Calculated properties

[DFT-r2SCAN] Dy₃Cu₄Sn₄ in Immm: interband imaginary permittivity ε″ at 0.5 eV = 32, interband imaginary permittivity ε″ at 0.75 eV = 23, interband imaginary permittivity ε″ at 1 eV = 18, interband imaginary permittivity ε″ at 1.25 eV = 17, interband imaginary permittivity ε″ at 1.5 eV = 24, interband imaginary permittivity ε″ at 2 eV = 16
[DFT-r2SCAN] Sc3CSF in P21/m: Sc 3d electron count per atom (filled states) = 1.6, centroid of the occupied Sc 3d PDOS (EF = 0) = -2.88 eV, C 2p electron count per atom (filled states) = 3.5, centroid of the occupied C 2p PDOS (EF = 0) = -2.57 eV, S 3p electron count per atom (filled states) = 4.8, centroid of the occupied S 3p PDOS (EF = 0) = -4.68 eV
[r²SCAN+U] BaLa₂CoO₅ in Immm: principal EFG component Vzz at the Ba site = 8.01 ×10²¹ V/m², (Vxx − Vyy)/Vzz at the Ba site = 0.82, size of the Ba NMR quadrupolar coupling CQ = 45.7 MHz, highest zero-field quadrupole resonance frequency of the Ba nuclei = 25.3 MHz, principal EFG component Vzz at the La site = -10.9 ×10²¹ V/m², (Vxx − Vyy)/Vzz at the La site = 0.54
[r²SCAN+rVV10] SrSnSe₂ in P4/mmm: incompressibility = 51 GPa
[DFT-r2SCAN] Sr2Au2Zn3 in C2/m: principal EFG component Vzz at the Sr site = -5.81 ×10²¹ V/m², (Vxx − Vyy)/Vzz at the Sr site = 0.72, size of the Sr NMR quadrupolar coupling CQ = 42.9 MHz, highest zero-field quadrupole resonance frequency of the Sr nuclei = 6.83 MHz
[DFT-r2SCAN] CsPb₂F₇ in Cmmm: light transmittance τv of a 10 nm layer = 99 %, spectral extent of optical hyperbolicity = 0.55 eV, average interband dielectric loss factor ε″ over the 800–2500 nm band = 2.0
[DFT-r2SCAN] Nb₂Se₃ in C2/m: closest Nb–Se contact distance = 2.57 Å
[DFT-r2SCAN] LaMgAgSn₂ in I4̄m2: average interband dielectric loss factor ε″ over the 800–2500 nm band = 21